According to r²SCAN, molybdenum tungsten nitride (Mo2WN6) (space group C222, #21) (remark: doubtful) has a mean electronic relative permittivity of 11.75 and a long-wavelength refractive index (mean over directions) of 3.428.